Computed values

## OSc₂ (space group I4₁/amd), (100) facet, 10.9 Å slab
HSE06 results
theoretical band gap: 0.0 eV

## Ni₅Si (space group Pmmn)
HSE03 results
theoretical band gap: 0.0 eV

## GeNi (space group P4/nmm), (001) facet, 19.2 Å slab
HSE06 results
theoretical band gap: 0.0 eV

## Pd8Zn2Sb (space group C2/m), (110) surface, 3.9 Å film
HSE06 results
theoretical band gap: 0.0 eV

## ordered In₀.₅Al₀.₅As₀.₅Sb₀.₅ (space group Pmn2₁), (110) facet, 15.0 Å slab
HSE06 results
theoretical band gap: 1.5 eV

## AgBiSn₂ (space group P2₁/m), (001) facet, 11.1 Å slab
TASK results
theoretical band gap: 0.0 eV

## ellisite (AsS₃Tl₃)
HSE06@PBE results
theoretical band gap: 1.6 eV

## CuInSn (space group P4₂/mmc), (101) facet, 7.3 Å slab
HSE06 results
theoretical band gap: 0.0 eV

## AsO₈VY₂ (space group I-4)
HSE06 results
theoretical band gap: 4.8 eV

## SeSi (space group Cmc2₁), two-dimensional (2D) nanosheet, 3L
r2SCAN+D3(BJ) results
theoretical band gap: 0.7 eV

## VW8 (space group I4/mmm), (100) surface, 14.1 Å film
HSE06 results
theoretical band gap: 0.0 eV

## Y2Pt2Sn (space group P4/mbm)
TPSS results
theoretical band gap: 0.0 eV

## Bi₃SbSc₄ (space group P2/c), (010) facet, 8.3 Å slab
r2SCAN+SOC results
theoretical band gap: 0.0 eV

## AuCuHfTi (space group P4mm), (110) facet, 9.3 Å slab
HSE06 results
theoretical band gap: 0.0 eV

## CrLaO₃ (space group R-3c)
PBEsol+DMFT results
remark: not the ground state
theoretical band gap: 2.2 eV
observed: CrLaO3 (Pnma): band gap = 3.21 eV (powder)

## BiBr₆CsSr (space group P312), (11-20) facet, 11.5 Å slab
HISS results
theoretical band gap: 4.1 eV